First-principles data

Crystal & Space group & Theory & Result \\
\hline
GeNb$_{6}$Sb & Pm-3 & r²SCAN & density ρ 8.79 g/cm³; decomposition energy ΔE$_{d}$ (compound minus competing phases) 40 meV/atom; cohesive energy 5.96 eV atom⁻¹; N(E$_{F}$) 1.23 per eV per atom \\
PtSe$_{7}$Ta$_{2}$ & C2/m & r2SCAN+D4 & density ρ 8.12 g/cm³; decomposition energy ΔE$_{d}$ (compound minus competing phases) 5 meV/atom; N(E$_{F}$) 0.10 per eV per atom \\
MgZn4Se5 & I-4 & r2SCAN+rVV10 & density ρ 4.89 g/cm³; decomposition energy ΔE$_{d}$ (compound minus competing phases) 13 meV/atom; cohesive energy 3.15 eV atom⁻¹ \\
MoO$_{3}$Y & Pnma & r²SCAN & density ρ 6.37 g/cm³; decomposition energy ΔE$_{d}$ (compound minus competing phases) 148 meV/atom; cohesive energy 6.46 eV atom⁻¹ \\